First-principles data

transition state of the gas-phase ligand exchange CrO2Cl2 + Al(N(CH3)2)3 → CrO2(N(CH3)2)Cl + Al(N(CH3)2)2Cl, on the singlet surface
functional: ωB97X-D3(BJ)
Cr-Cl distance (breaking bond): 2.13 Å
Mayer bond index of the breaking Cr···Cl bond: 0.98
Al-N distance (breaking bond): 1.79 Å
Mayer bond index of the breaking Al···N bond: 1.06
r_Cr–N (forming bond): 3.40 Å
Mayer bond order of the developing chromium–nitrogen bond: 0.05